## AuHf4Ni3 (No. 6)
SevenNet-l3i5 (machine-learned potential) results
lowest zone-center optical phonon frequency (negative if imaginary): 52.18 1/cm

## Ba2SnIn (Cm)
PET-MAD-S 1.6 (machine-learned potential) results
lowest zone-center optical phonon frequency (negative if imaginary): 60.10 1/cm

## HgSeTe4Zn4 (No. 8)
MACE-MPA-0 (machine-learned potential) results
lowest zone-center optical phonon frequency (negative if imaginary): 28.83 1/cm

## BiOPSr4 (No. 107)
MACE-MPA-0+D3(BJ) (machine-learned potential) results
lowest zone-center optical phonon frequency (negative if imaginary): 52.16 1/cm

## Be4Bi3Cs (No. 123)
DFT (PBEsol) results
lowest zone-center optical phonon frequency (negative if imaginary): -77.60 1/cm

## Co2Pt5Zr (No. 139)
EAM (force field) results
lowest zone-center optical phonon frequency (negative if imaginary): 67.80 1/cm

## Cs2F5NaNbO (No. 107)
SevenNet-0 (machine-learned potential) results
lowest zone-center optical phonon frequency (negative if imaginary): 64.44 1/cm

## CrGaRu (No. 156)
DFT (PBEsol) results
remark: doubtful
lowest zone-center optical phonon frequency (negative if imaginary): 79.56 1/cm

## C6H8I2N2Ni (No. 13)
rVV10 results
lowest zone-center optical phonon frequency (negative if imaginary): 17.96 1/cm

## Fe3Mn2Pt5 (No. 123)
MACE-MPA-0 (machine-learned potential) results
remark: not the ground state
lowest zone-center optical phonon frequency (negative if imaginary): 45.69 1/cm

## AgCo4Cu2Ir (No. 156)
MACE-MPA-0 (machine-learned potential) results
lowest zone-center optical phonon frequency (negative if imaginary): 66.84 1/cm

## CdS4Sn3 (No. 166)
PET-OMAD-S (machine-learned potential) results
lowest zone-center optical phonon frequency (negative if imaginary): 28.89 1/cm

## Au2Ga2HfMg2 (No. 166)
PET-OMat-S (machine-learned potential) results
lowest zone-center optical phonon frequency (negative if imaginary): 65.58 1/cm

## Hf4CuNi3Ge8 (I-42m)
PET-OMat-S (machine-learned potential) results
lowest zone-center optical phonon frequency (negative if imaginary): 84.04 1/cm

## Al2Cu2Fe (No. 139)
MACE-MPA-0 (machine-learned potential) results
lowest zone-center optical phonon frequency (negative if imaginary): 143.2 1/cm

## gamma-zirconium monohydride
DFT (PBEsol) results
lowest zone-center optical phonon frequency (negative if imaginary): 144.4 1/cm

## C6Si2TiV3 (No. 156)
MACE-MPA-0 (machine-learned potential) results
lowest zone-center optical phonon frequency (negative if imaginary): 72.19 1/cm

## Ga5Sb3Se3 (No. 25)
PET-MAD-S 1.6 (machine-learned potential) results
lowest zone-center optical phonon frequency (negative if imaginary): 38.29 1/cm

## Li2HCl (R-3m), +2% biaxial strain in the (0001) plane
PET-OMat-S (machine-learned potential) results
lowest zone-center optical phonon frequency (negative if imaginary): 147.3 1/cm

## C2H3P (Cmc21), at 3 GPa
vdW-DF3-opt2 results
lowest zone-center optical phonon frequency (negative if imaginary): 103.9 1/cm

## CoFe4NiPd2 (No. 139)
r2SCAN meta-GGA results
lowest zone-center optical phonon frequency (negative if imaginary): 70.35 1/cm

## GaIn2PSb2 (No. 119)
DFT (PBEsol) results
lowest zone-center optical phonon frequency (negative if imaginary): 41.35 1/cm

## HfNbSnTi (No. 99)
DFT (PBEsol) results
lowest zone-center optical phonon frequency (negative if imaginary): 126.9 1/cm

## NaHSe (P4/nmm)
BEEF-vdW results
remark: doubtful: it relaxed to a cell whose proportions differ from the given one's by over 8%
lowest zone-center optical phonon frequency (negative if imaginary): 74.83 1/cm
reflectivity R(λ = 589 nm): 9.718 %
index of refraction at 589 nm: 1.906
extinction coefficient at 589 nm: 0.000
index of refraction at 193 nm: 1.725
extinction coefficient at 193 nm: 0.640